Calculated properties

Task: estimate the r2SCAN+U result for perovskite dysprosium chromite (remark: without scattering by spins).
Answer: a-axis lattice thermal conductivity κ_lat at 300 K (r2SCAN+U, phonon BTE) 9.97 W m-1 K-1, r2SCAN+U phonon thermal conductivity in the b direction at 300 K from the Boltzmann transport equation 9.31 W m-1 K-1, lattice thermal conductivity along the c axis at 300 K (BTE, r2SCAN+U) 9.42 W m-1 K-1, maximum directional κL at 300 K from the r2SCAN+U phonon Boltzmann transport equation 9.97 W m-1 K-1 and κl,avg (300 K, isotopically pure, BTE, r²SCAN+U) 9.63 W m-1 K-1

Q: What does Boltzmann equation in r2SCAN give for Li2CuSb [F-43m]?
A: The relative coherence contribution to the lattice thermal conductivity at 300 K (BTE, r2SCAN) is 5.95 %, the max/min LTC anisotropy at 300 K (DFT-r2SCAN + BTE) is 1.00, the 300 K lattice thermal conductivity (LTC) in the lowest-κ direction from r2SCAN Boltzmann transport calculations is 3.88 W m-1 K-1, the ⟨Γ/ω⟩ (phonon BTE, r2SCAN, 300 K) is 3.16 % and the orientationally averaged κ_lat at 300 K from r2SCAN is 3.88 W m-1 K-1.

Task: estimate the r2SCAN result for Fe2Al9(110) surface [P2_1/c, monoclinic].
Answer: surface energy per unit area 1.31 J/m2

Task: estimate the HSE06+D3 result for Mg2In2SeS4 [P-3m1, trigonal].
Answer: net magnetization 0.00 Bohr magnetons per atom